First-principles data

When Os dissolved in ZrC (#225) (element-rich limits at μ<sub>i</sub> = μ<sub>i</sub>(pure element) or where a vacancy formation energy reaches zero, other compounds neglected) is calculated with optB86b-vdW on r²SCAN geometries (remark: the same calculation in r2SCAN missed its lab check; this route is in doubt), the Q (V_Zr mechanism, equilibrium, Zr-rich, from the most stable site) is 10.97 eV and the C-rich equilibrium activation enthalpy of diffusion via V_Zr, with its most stable site as the zero of energy is 9.78 eV.